{"compound": "tetragonal Al2ZnSe4", "space_group": "I-4", "method": "r2SCAN", "static permittivity behind the polarons": 8.3}
{"compound": "KBeB3N4", "space_group": "Pmma", "method": "r2SCAN", "density [g/cm³]": 1.87, "energy above competing phases [meV/atom]": -6, "cohesive energy [eV/atom]": 5.95}